Calculated properties

Task: estimate the HSE06+D3(BJ) result for ScSnTe3 (space group P-31m, #162).
Answer: formation energy per atom -0.8 eV atom⁻¹

Task: estimate the LDA result for SbTe2 (space group C2/m, #12).
Answer: formation energy per atom 0.0 eV atom⁻¹

Q: What does HSE06 give for Nb2Os3Sn2 (space group R3m, #160)?
A: The formation energy per atom is -0.3 eV atom⁻¹.

Task: estimate the PET-OMat-S (machine-learned potential) result for Al2SiSe (space group I-42d).
Answer: formation energy per atom -0.3 eV atom⁻¹

Task: estimate the LDA result for BaGa2Rh3 (space group P6/mmm, #191) (remark: doubtful: it includes the strain energy of another functional's geometry).
Answer: formation energy per atom -0.6 eV atom⁻¹

Q: What does optB86b-vdW give for LuRb2S4Sc (space group P-3m1, #164)?
A: The formation energy per atom is -2.0 eV atom⁻¹.

Q: What does PET-MAD-S 1.6+D3(BJ) (machine-learned potential) give for CsH2P (space group Cm, #8)?
A: The formation energy per atom is -0.4 eV atom⁻¹.

Task: estimate the AM05 result for Ag5Rh (space group P4/mmm, #123) (remark: doubtful: it includes the strain energy of another functional's geometry).
Answer: formation energy per atom 0.1 eV atom⁻¹

Task: estimate the OFR2 result for C2MoNZr2 (space group P-3m1, #164).
Answer: formation energy per atom -1.1 eV atom⁻¹

Task: estimate the HSE06 result for BeCd2HgS4 (space group Pmm2, #25).
Answer: formation energy per atom -0.7 eV atom⁻¹

Q: What does r²SCAN give for CdBe6S7 (space group R3m)?
A: The formation energy per atom is -1.1 eV atom⁻¹.

Q: What does PET-OMat-S (machine-learned potential) give for Fe5Ga2Ni (space group I4/mmm, #139)?
A: The formation energy per atom is -0.1 eV atom⁻¹.